First-principles data

With transition-state theory on r²SCAN+rVV10, we obtain for the reaction [C7H7N]H* + Hf(NMe2)4 → [C7H7N]Hf(NMe2)3* + HNMe2 (Hf(NMe2)4 = tetrakis(dimethylamido)hafnium) at a full inhibitor layer of p-toluidine (bound by toluidine + OH* → C7H8N* + H2O; 4.2 per nm²) on a-HfO₂ slab with 6.7 surface OH per nm² (1.19 nm² surface unit cell, gas-phase pressure of 10 Pa) (remark: not checked against measurements; from a constrained structure, not a true saddle; one patch of a glass that a learned potential made; the final products' energy is unknown; with estimated vibrations) a log10 of the site-normalized net reaction rate in s⁻¹ at 150 °C, with competing channels neglected of -55.6, a log10 of the site-normalized net reaction rate in s⁻¹ at 250 °C, with competing channels neglected of -46.4 and a log10 of the site-normalized net reaction rate in s⁻¹ at 350 °C, with competing channels neglected of -40.2.